First-principles data

manganese–tungsten neutral-atom pair in isolation, lowest electronic state found, relative to the separated-atom limit by scalar-relativistic CCSD(T) (remark: not checked against measurements; lacks spin-orbit coupling, which matters here) -> two-body interaction energy at 1.8 Å separation -0.104 eV, two-body interaction energy at 2 Å separation -0.700 eV
oxygen–osmium neutral-atom pair in isolation, lowest electronic state found, relative to the separated-atom limit by scalar-relativistic ωB97M-V (remark: not checked against measurements) -> two-body interaction energy at 0.5 Å separation 897.1 eV, two-body interaction energy at 0.6 Å separation 486.1 eV, two-body interaction energy at 0.7 Å separation 265.4 eV
bromine–rhodium neutral-atom pair in isolation, lowest electronic state found, relative to the separated-atom limit by scalar-relativistic CCSD(T) (remark: not checked against measurements) -> two-body interaction energy at 1 Å separation 178.8 eV, two-body interaction energy at 1.1 Å separation 110.5 eV, two-body interaction energy at 1.2 Å separation 68.17 eV, two-body interaction energy at 1.3 Å separation 41.88 eV, two-body interaction energy at 1.4 Å separation 25.33 eV, two-body interaction energy at 1.5 Å separation 14.77 eV
an isolated pair of neutral Na and Pt atoms, lowest electronic state found, relative to the separate atoms by scalar-relativistic ωB97M-V (remark: not checked against measurements) -> two-body interaction energy at 0.6 Å separation 702.5 eV, two-body interaction energy at 0.7 Å separation 412.0 eV, two-body interaction energy at 0.8 Å separation 252.5 eV
an isolated pair of neutral C and Pd atoms, lowest electronic state found, relative to the separate atoms by scalar-relativistic CCSD(T) (remark: not checked against measurements) -> two-body interaction energy at 1 Å separation 29.09 eV, two-body interaction energy at 1.1 Å separation 14.87 eV, two-body interaction energy at 1.2 Å separation 6.542 eV, two-body interaction energy at 1.3 Å separation 1.626 eV, two-body interaction energy at 1.4 Å separation -1.224 eV, two-body interaction energy at 1.5 Å separation -2.781 eV
titanium–nickel neutral-atom pair in isolation, lowest electronic state found, relative to the separated-atom limit by scalar-relativistic MP2 (remark: not checked against measurements) -> two-body interaction energy at 0.5 Å separation 1086.5 eV, two-body interaction energy at 0.6 Å separation 550.5 eV, two-body interaction energy at 0.7 Å separation 297.8 eV, two-body interaction energy at 0.8 Å separation 170.6 eV, two-body interaction energy at 0.9 Å separation 100.5 eV, two-body interaction energy at 1 Å separation 58.66 eV
gallium–tantalum neutral-atom pair in isolation, lowest electronic state found, relative to the separated-atom limit by scalar-relativistic LDA (remark: not checked against measurements) -> two-body interaction energy at 0.35 Å separation 7898.7 eV, two-body interaction energy at 0.4 Å separation 5326.1 eV, two-body interaction energy at 0.45 Å separation 3724.8 eV, two-body interaction energy at 0.5 Å separation 2674.1 eV, two-body interaction energy at 0.6 Å separation 1423.3 eV, two-body interaction energy at 0.7 Å separation 774.1 eV
carbon–xenon neutral-atom pair in isolation, lowest electronic state found, relative to the separated-atom limit by scalar-relativistic ωB97M-V (remark: not checked against measurements) -> two-body interaction energy at 1 Å separation 72.02 eV, two-body interaction energy at 1.1 Å separation 46.97 eV, two-body interaction energy at 1.2 Å separation 30.28 eV, two-body interaction energy at 1.3 Å separation 19.39 eV, two-body interaction energy at 1.4 Å separation 12.37 eV, two-body interaction energy at 1.5 Å separation 7.868 eV
tellurium–xenon neutral-atom pair in isolation, lowest electronic state found, relative to the separated-atom limit by scalar-relativistic MP2 (remark: not checked against measurements) -> two-body interaction energy at 2.4 Å separation 1.813 eV, two-body interaction energy at 2.6 Å separation 1.057 eV, two-body interaction energy at 2.8 Å separation 0.857 eV, two-body interaction energy at 3 Å separation 0.513 eV, two-body interaction energy at 3.25 Å separation 0.197 eV, two-body interaction energy at 3.5 Å separation 0.055 eV
an isolated pair of neutral Ti and Se atoms, lowest electronic state found, relative to the separate atoms by scalar-relativistic PBE0 (remark: not checked against measurements) -> two-body interaction energy at 0.25 Å separation 8062.8 eV, two-body interaction energy at 0.3 Å separation 5250.7 eV, two-body interaction energy at 0.35 Å separation 3624.4 eV, two-body interaction energy at 0.4 Å separation 2560.1 eV, two-body interaction energy at 0.45 Å separation 1784.9 eV, two-body interaction energy at 0.5 Å separation 1278.0 eV
gold–bismuth neutral-atom pair in isolation, lowest electronic state found, relative to the separated-atom limit by scalar-relativistic MP2 (remark: not checked against measurements) -> two-body interaction energy at 0.9 Å separation 654.6 eV, two-body interaction energy at 1 Å separation 412.6 eV, two-body interaction energy at 1.1 Å separation 265.1 eV
neon–manganese neutral-atom pair in isolation, lowest electronic state found, relative to the separated-atom limit by scalar-relativistic MP2 (remark: not checked against measurements) -> two-body interaction energy at 0.9 Å separation 72.04 eV, two-body interaction energy at 1 Å separation 47.34 eV, two-body interaction energy at 1.1 Å separation 30.64 eV, two-body interaction energy at 1.2 Å separation 20.08 eV, two-body interaction energy at 1.3 Å separation 13.16 eV, two-body interaction energy at 1.4 Å separation 8.514 eV
sulfur–manganese neutral-atom pair in isolation, lowest electronic state found, relative to the separated-atom limit by scalar-relativistic ωB97M-V (remark: not checked against measurements) -> two-body interaction energy at 0.2 Å separation 7684.6 eV, two-body interaction energy at 0.25 Å separation 4896.9 eV, two-body interaction energy at 0.3 Å separation 3206.0 eV, two-body interaction energy at 0.35 Å separation 2180.2 eV, two-body interaction energy at 0.4 Å separation 1531.9 eV, two-body interaction energy at 0.45 Å separation 1103.2 eV
tungsten–mercury neutral-atom pair in isolation, lowest electronic state found, relative to the separated-atom limit by scalar-relativistic Hartree-Fock (remark: not checked against measurements) -> two-body interaction energy at 0.45 Å separation 7794.3 eV, two-body interaction energy at 0.5 Å separation 5448.5 eV, two-body interaction energy at 0.6 Å separation 2785.4 eV, two-body interaction energy at 0.7 Å separation 1542.9 eV, two-body interaction energy at 0.8 Å separation 894.0 eV, two-body interaction energy at 0.9 Å separation 535.9 eV
cadmium–lanthanum neutral-atom pair in isolation, lowest electronic state found, relative to the separated-atom limit by scalar-relativistic MP2 (remark: not checked against measurements) -> two-body interaction energy at 1 Å separation 288.9 eV, two-body interaction energy at 1.1 Å separation 184.5 eV, two-body interaction energy at 1.2 Å separation 120.9 eV, two-body interaction energy at 1.3 Å separation 81.15 eV, two-body interaction energy at 1.4 Å separation 55.53 eV, two-body interaction energy at 1.5 Å separation 38.50 eV
nitrogen–rhodium neutral-atom pair in isolation, lowest electronic state found, relative to the separated-atom limit by scalar-relativistic Hartree-Fock (remark: not checked against measurements) -> two-body interaction energy at 0.15 Å separation 10331.0 eV, two-body interaction energy at 0.2 Å separation 6075.0 eV, two-body interaction energy at 0.25 Å separation 3810.3 eV, two-body interaction energy at 0.3 Å separation 2487.0 eV, two-body interaction energy at 0.35 Å separation 1689.3 eV, two-body interaction energy at 0.4 Å separation 1191.9 eV
hydrogen–phosphorus neutral-atom pair in isolation, lowest electronic state found, relative to the separated-atom limit by scalar-relativistic MP2 (remark: not checked against measurements) -> two-body interaction energy at 0.6 Å separation 35.20 eV, two-body interaction energy at 0.7 Å separation 19.80 eV, two-body interaction energy at 0.8 Å separation 10.29 eV, two-body interaction energy at 0.9 Å separation 4.474 eV, two-body interaction energy at 1 Å separation 0.971 eV, two-body interaction energy at 1.1 Å separation -1.074 eV
ruthenium–tungsten neutral-atom pair in isolation, lowest electronic state found, relative to the separated-atom limit by scalar-relativistic CCSD(T) (remark: not checked against measurements; lacks spin-orbit coupling, which matters here) -> two-body interaction energy at 1.2 Å separation 75.89 eV, two-body interaction energy at 1.3 Å separation 42.86 eV, two-body interaction energy at 1.4 Å separation 22.64 eV, two-body interaction energy at 1.5 Å separation 10.43 eV, two-body interaction energy at 1.6 Å separation 3.206 eV, two-body interaction energy at 1.8 Å separation -2.818 eV
chlorine–titanium neutral-atom pair in isolation, lowest electronic state found, relative to the separated-atom limit by scalar-relativistic r2SCAN (remark: not checked against measurements; r2SCAN's free Ti atom has a configuration that isn't the lowest in CCSD(T)) -> two-body interaction energy at 1.4 Å separation 11.51 eV, two-body interaction energy at 1.5 Å separation 5.862 eV, two-body interaction energy at 1.6 Å separation 2.011 eV, two-body interaction energy at 1.8 Å separation -2.283 eV, two-body interaction energy at 2 Å separation -4.173 eV
tellurium–osmium neutral-atom pair in isolation, lowest electronic state found, relative to the separated-atom limit by scalar-relativistic r2SCAN (remark: not checked against measurements) -> two-body interaction energy at 0.4 Å separation 8516.8 eV, two-body interaction energy at 0.45 Å separation 5911.3 eV, two-body interaction energy at 0.5 Å separation 4242.8 eV, two-body interaction energy at 0.6 Å separation 2344.4 eV, two-body interaction energy at 0.7 Å separation 1347.9 eV, two-body interaction energy at 0.8 Å separation 797.7 eV
lanthanum–osmium neutral-atom pair in isolation, lowest electronic state found, relative to the separated-atom limit by scalar-relativistic CCSD(T) (remark: not checked against measurements; lacks spin-orbit coupling, which matters here) -> two-body interaction energy at 1.8 Å separation -0.374 eV, two-body interaction energy at 2 Å separation -4.034 eV
argon–indium neutral-atom pair in isolation, lowest electronic state found, relative to the separated-atom limit by scalar-relativistic r2SCAN (remark: not checked against measurements) -> two-body interaction energy at 0.6 Å separation 939.6 eV, two-body interaction energy at 0.7 Å separation 556.2 eV, two-body interaction energy at 0.8 Å separation 336.6 eV, two-body interaction energy at 0.9 Å separation 213.5 eV, two-body interaction energy at 1 Å separation 141.3 eV, two-body interaction energy at 1.1 Å separation 96.29 eV
an isolated pair of neutral Ti and Mo atoms, lowest electronic state found, relative to the separate atoms by scalar-relativistic CCSD(T) (remark: not checked against measurements) -> two-body interaction energy at 0.35 Å separation 4306.9 eV, two-body interaction energy at 0.4 Å separation 2983.8 eV, two-body interaction energy at 0.45 Å separation 2142.6 eV, two-body interaction energy at 0.5 Å separation 1575.3 eV, two-body interaction energy at 0.6 Å separation 897.0 eV, two-body interaction energy at 0.7 Å separation 525.0 eV
argon–gallium neutral-atom pair in isolation, lowest electronic state found, relative to the separated-atom limit by scalar-relativistic CCSD(T) (remark: not checked against measurements) -> two-body interaction energy at 0.9 Å separation 135.9 eV, two-body interaction energy at 1 Å separation 91.46 eV, two-body interaction energy at 1.1 Å separation 62.08 eV, two-body interaction energy at 1.2 Å separation 42.13 eV, two-body interaction energy at 1.3 Å separation 28.60 eV, two-body interaction energy at 1.4 Å separation 19.50 eV
fluorine–germanium neutral-atom pair in isolation, lowest electronic state found, relative to the separated-atom limit by scalar-relativistic LDA (remark: not checked against measurements) -> two-body interaction energy at 1 Å separation 34.23 eV, two-body interaction energy at 1.1 Å separation 16.26 eV, two-body interaction energy at 1.2 Å separation 5.809 eV, two-body interaction energy at 1.3 Å separation -0.171 eV, two-body interaction energy at 1.4 Å separation -3.509 eV, two-body interaction energy at 1.5 Å separation -5.287 eV
nickel–mercury neutral-atom pair in isolation, lowest electronic state found, relative to the separated-atom limit by scalar-relativistic CCSD(T) (remark: not checked against measurements; less sure, as one determinant describes the pair poorly) -> two-body interaction energy at 1.8 Å separation 5.173 eV
hydrogen–molybdenum neutral-atom pair in isolation, lowest electronic state found, relative to the separated-atom limit by scalar-relativistic CCSD(T) (remark: not checked against measurements; less sure, as one determinant describes the pair poorly) -> two-body interaction energy at 0.05 Å separation 8004.6 eV
an isolated pair of neutral Ne and Cd atoms, lowest electronic state found, relative to the separate atoms by scalar-relativistic LDA (remark: not checked against measurements) -> two-body interaction energy at 1.1 Å separation 53.95 eV, two-body interaction energy at 1.2 Å separation 34.24 eV, two-body interaction energy at 1.3 Å separation 21.75 eV, two-body interaction energy at 1.4 Å separation 13.90 eV, two-body interaction energy at 1.5 Å separation 8.960 eV, two-body interaction energy at 1.6 Å separation 5.841 eV
helium–bismuth neutral-atom pair in isolation, lowest electronic state found, relative to the separated-atom limit by scalar-relativistic ωB97M-V (remark: not checked against measurements; lacks spin-orbit coupling, which matters here) -> two-body interaction energy at 2 Å separation 1.545 eV, two-body interaction energy at 2.2 Å separation 0.873 eV, two-body interaction energy at 2.4 Å separation 0.492 eV, two-body interaction energy at 2.6 Å separation 0.276 eV, two-body interaction energy at 2.8 Å separation 0.155 eV, two-body interaction energy at 3 Å separation 0.086 eV
ruthenium–iridium neutral-atom pair in isolation, lowest electronic state found, relative to the separated-atom limit by scalar-relativistic CCSD(T) (remark: not checked against measurements; lacks spin-orbit coupling, which matters here) -> two-body interaction energy at 1.1 Å separation 145.0 eV, two-body interaction energy at 1.2 Å separation 86.30 eV, two-body interaction energy at 1.3 Å separation 50.35 eV, two-body interaction energy at 1.4 Å separation 28.39 eV, two-body interaction energy at 1.5 Å separation 15.09 eV, two-body interaction energy at 1.6 Å separation 7.164 eV
lanthanum–mercury neutral-atom pair in isolation, lowest electronic state found, relative to the separated-atom limit by scalar-relativistic MP2 (remark: not checked against measurements) -> two-body interaction energy at 1.6 Å separation 30.93 eV, two-body interaction energy at 1.8 Å separation 14.76 eV, two-body interaction energy at 2 Å separation 6.981 eV, two-body interaction energy at 2.2 Å separation 3.138 eV, two-body interaction energy at 2.4 Å separation 1.228 eV, two-body interaction energy at 2.6 Å separation 0.326 eV
an isolated pair of neutral Os and Pb atoms, lowest electronic state found, relative to the separate atoms by scalar-relativistic LDA (remark: not checked against measurements; lacks spin-orbit coupling, which matters here) -> two-body interaction energy at 1.2 Å separation 146.2 eV, two-body interaction energy at 1.3 Å separation 93.95 eV, two-body interaction energy at 1.4 Å separation 60.11 eV, two-body interaction energy at 1.5 Å separation 38.12 eV, two-body interaction energy at 1.6 Å separation 23.86 eV, two-body interaction energy at 1.8 Å separation 7.186 eV